First-principles data

MgAl2GeN4(100) (I-42m), 4.5 Å slab; hybrid DFT (HSE06); calculated smallest direct gap 0.174 eV
Sr2HgGe(110) (Fm-3m), 5.5 Å slab; HSEsol+SOC; calculated smallest direct gap 0.474 eV
BeP2(001) (P4_12_12), 8.5 Å slab; hybrid DFT (HSE06); calculated smallest direct gap 2.359 eV
NaBeSb(11-20) (P6_3/mmc), 6.2 Å slab; hybrid DFT (HSE06); calculated smallest direct gap 1.799 eV
NaLi2LaP2(11-20) (P-3m1), 10.7 Å slab; HISS; calculated smallest direct gap 1.955 eV
ZnMoO4 (C2/c), 2D form, 2 ML; HISS; calculated smallest direct gap 5.063 eV; vs lab value: bulk ZnMoO4 (wolframite, P2/c): band gap 3.22 eV
MgSnO2(100) (Ama2), 14.5 Å slab; hybrid DFT (HSE06); calculated smallest direct gap 3.059 eV
RbK2P(110) (Fm-3m), 14.0 Å slab; hybrid DFT (HSE06); calculated smallest direct gap 0.811 eV